Calculated properties

[r2SCAN+rVV10] a shorted capacitor of tetragonal (P4mm) PbTiO3 (001) on SrO-ended SrRuO3(001) and under SrO-ended SrVO3(001), 17 cation planes thick, ending in TiO2, cubic perovskite SrRuO3 and cubic perovskite SrVO3 strained to fit the film, abrupt single-domain model, polarized away from the top interface, reached by spontaneous reversal from the opposite polarity, planes counted from the interface that the polarization points away from (remark: not checked against measurements): out-of-plane polar cation–anion displacement in cation layer 1 = 0.26 Å, out-of-plane polar cation–anion displacement in cation layer 2 = 0.26 Å, out-of-plane polar cation–anion displacement in cation layer 3 = 0.22 Å, out-of-plane polar cation–anion displacement in cation layer 4 = 0.27 Å, out-of-plane polar cation–anion displacement in cation layer 5 = 0.22 Å, out-of-plane polar cation–anion displacement in cation layer 6 = 0.27 Å